Computed values

zirconium carbide (Fm-3m, no. 225), vacancy-assisted Hf migration, at a Zr lattice site with a paired Zr vacancy, rich limits bounded by the pure elements or by spontaneously forming vacancies, no competing compounds included by RPBE on r2SCAN geometries (remark: the same calculation in r2SCAN missed its lab check; a lower resting form isn't counted; a lower path may be missing; diffusion in real samples may be far faster) → activation energy of diffusion with equilibrium vacancies (Zr-rich) 11.29 eV, activation energy of diffusion with equilibrium vacancies (C-rich) 10.41 eV
titanium disilicide (Cmcm, no. 63), vacancy-assisted Cr migration, Ti-site substitution plus Ti vacancy, a < c < b cell convention, element-rich limits at the elemental phases or spontaneous vacancy onset, ignoring other compounds by RPBE on r2SCAN geometries (remark: the same calculation in r2SCAN missed its lab check; an upper bound; diffusion in real samples may be far faster) → activation energy of diffusion with equilibrium vacancies (Ti-rich) 6.70 eV, activation energy of diffusion with equilibrium vacancies (Si-rich) 5.32 eV